DFT results

At the AM05 level, the (110) surface of monoclinic Cu2In4Sr3 in C2/m (film thickness 8.6 Å) (remark: doubtful: the cells may differ in a second way, such as a distortion that only some of them made, so their differences needn't come from the stated change) shows a work function φ of 2.47 eV.
At the PBEsol level, gadolinium incorporated on the vanadium sublattice in monoclinic LaO4V (sublattice concentration 1/4) shows a substitution energy E_sub of 3.72 eV.
At the HSE06 level, hexagonal LaPRh in P63/mmc shows a DOS within ~0.2 eV of EF of 0.509 states/eV per atom.
According to MACE-MPA-0 (machine-learned potential), SnSi in P21 has an average volume per atom of 24.8 Å3/atom.
At the PBEsol level, a neutral vacant aluminum site (site 1 of 2) in orthorhombic ordered Ga0.5Al0.5Sb in C222 (24-atom supercell, elemental reference states) shows a defect formation energy of 2.16 eV.
According to r²SCAN, Li substituting for Mg in Rb2NaMgF6 in Fm-3m (1 in 4) has a unit cell dimension a of 8.420 Å, an average of the 6 shortest interatomic distances from the doping site of 1.973 Å and an atomic volume change ΔΩ/Ω0 of -0.512 %.
According to vdW-DF, the (11-20) surface of MgO in P63mc (6.5 Å film) (remark: doubtful: it includes the strain energy of another functional's geometry) has a surface formation energy of 1.54 J/m². When MgO (Fm-3m) is measured, the mean surface energy is 1 J/m² (298 K, in vacuum).
According to HSE06, a neutral vacant phosphorus site in orthorhombic Hf3P in Cmcm (24-atom host supercell, Hf-rich regime) (remark: doubtful: it includes the strain energy of another functional's geometry) has a defect formation energy of 1.39 eV.
At the MS-PBEl level, a neutral vacant zirconium site in orthorhombic Pd5PtZr2 in Pbam (cell size N_atoms = 32) shows a DOS within ~0.4 eV of EF of 0.491 states/eV per atom.
At the HSE06 level, the (11-20) surface of rhombohedral Cd4S4SeSn in R3m (film thickness 3.9 Å) (remark: doubtful: it includes the strain energy of another functional's geometry) shows a surface formation energy of 0.15 J/m².
According to PET-OMat-S (machine-learned potential), the (110) surface of tetragonal CN3Nb2Ti2 in P4mm (film thickness 8.7 Å) has a surface formation energy of 0.96 J/m².
At the PBEsol+DMFT level, the (001) surface of tetragonal NiPd2 in I4/mmm (film thickness 5.4 Å) shows a largest long-lived d-shell local moment in the paramagnetic state of 0.752 μB, a largest instantaneous d-shell moment m_inst of 1.060 μB and a quasiparticle mass enhancement of 2.539.